Simulation summary

- a-InGaZnO4 model prepared by cooling at 270 K/ps, O atom (neighbours Ga at 1.82 Å (which has 5 O), Ga at 1.94 Å (5 O), In at 2.18 Å (6 O)), quenched sample #5, defects: none, rearranged to lower energy, broadening: 1 eV, energy calibration: measured ZnO peak: LAK with a full core hole on r²SCAN geometries (remark: such values missed their lab check; a learned potential made the glass) onset energy of the oxygen K-edge NEXAFS spectrum at the 0.25 Mb level 532.26 eV, O K-edge absorption centroid position in the 528–548 eV window 538.73 eV, O K-edge NEXAFS peak position (1st of 3) 534.0 eV, energy of the 2nd of 3 peaks in the O K-edge XANES 535.7 eV, energy of the 3rd of 3 peaks in the O K-edge XAS spectrum 539.4 eV
- α-GaN, Be-As pair (Be_i–As_N), charge +2, Cs symmetry, local vibrational mode: the 4th highest of 7, in a phonon gap: DFT (r2SCAN) vibration angle of the defect's Be atom with respect to the c-axis 9 deg
- CoSi2 (Fm-3m, No. 225), O trapped at a vacancy of Si: r²SCAN+rVV10 on rescaled r²SCAN geometries (remark: not checked against measurements) log₁₀ c_v for 50% O trapping at 100 °C (c_v in vacancies per host atom) -5.4, log₁₀ c_v for 50% O trapping at 400 °C (c_v in vacancies per host atom) -2.9, log₁₀ c_v for 50% O trapping at 800 °C (c_v in vacancies per host atom) -1.6
- substitutional carbon (C_O) with additional hydrogen near the a-SiO2/a-InGaZnO4 heterointerface, 1.2 Å deep in a-SiO2, measured from interface 1: hybrid DFT (HSE06) (remark: one site in one model; the passivant doesn't stay bonded at the defect; the defect moves or rebonds away from this site) total spin moment in charge state +4 1 Bohr magnetons, largest Hirshfeld atomic magnetic moment, on In, in charge state +4 0.57 Bohr magnetons
- Ir (Fm-3m, No. 225), cleavage through a sheet of La on Ir sites in the (111) plane, 3.91 La atoms/nm² (1 per 4 primitive surface cells), charge-neutral supercell, cleaved between atomic layers 2.22 Å apart: PBEsol on rescaled r²SCAN geometries (remark: not checked against measurements; may be of another magnetic state) Griffith work of fracture after relaxation (both fracture surfaces together) 2.81 J/m^2
- Si2W (I4/mmm, No. 139), S trapped at a vacancy of Si, 5 W and 9 Si around the sulfur atom: DFT (r2SCAN) S Bader charge -0.89 e, Bader atomic volume of sulfur 14.6 Å³
- clean TiN(100), ordered monolayer of the carboxylic acid C12H25NO2 (R-COOH → RCOO* + ½ H2, R = 11-aminoundecyl): r²SCAN+rVV10 on rev-vdW-DF2 geometries (remark: not checked against measurements; a small difference, which magnifies errors) differential reaction energy per molecule from 3.20 to 3.74 molecules/nm² (negative = favorable) -3.9 eV, differential reaction energy per molecule from 3.74 to 4.48 molecules/nm² (negative = favorable) -3.4 eV
- monoclinic HfO2 (P21/c), Ta on Hf's site next to interstitial H, charge -1, spin 1/2, about C1 symmetry, nucleus: Hf with 7 O at 2.07 to 2.25 Å, 3.49 Å from the atom with the most spin: r²SCAN on HSE06 geometries (remark: hardly checked against measurements for such a metal; the isotropic part lacks core polarization) isotropic hyperfine coupling constant of ¹⁷⁷Hf 7.90 MHz, ¹⁷⁷Hf anisotropic hyperfine parameter b (A∥ = a + 2b) 0.32 MHz